{"compound": "OH-terminated a-SiO₂, 4.1 OH/nm²", "system": "etch step (*O)3Si(OH) + HF(g) + H2O(g) → (*O)3SiF + H2O(g) + H2O(g) (HF replacing OH, with H2O as the proton's relay), at a site where one Si atom starts bonded to O at 1.59, O at 1.61, O at 1.64, O at 1.65 Å, 1.45 nm² cell", "method": "r2SCAN+rVV10", "remark": "this method missed its lab check on barriers; one patch of a glass that a learned potential made; one site of one small amorphous model; the surface is metastable, as it has a lower form", "activation barrier (from the adsorbed state) [eV]": 1.19, "transition-state energy (relative to the separated reactants) [eV]": -0.22, "reverse barrier (from an intermediate) [eV]": 0.95}
{"compound": "otherwise H-covered Si(001) with a (2×1) reconstruction", "system": "reaction SiCl2(g) → SiCl2* (addition to dangling bonds; the Si atom bridges the two sites) at the two atoms of one dimer (bare Si and bare Si), 2.36 nm² cell", "method": "HSE06-D3(BJ)//r2SCAN+rVV10", "remark": "r2SCAN+rVV10 missed its lab check on barriers; a lower path may exist", "activation barrier (from the adsorbed state) [eV]": 0.89, "transition-state energy (relative to the separated reactants) [eV]": -1.36, "reverse barrier [eV]": 1.50}